DFT results

gaseous Fe(CO)2⁻, anion of: dicarbonyliron by ωB97M-V//ωB97X-D3(BJ) (remark: a ground state's spin is unsure; spin-contaminated) -> 2S+1 (ground state) 2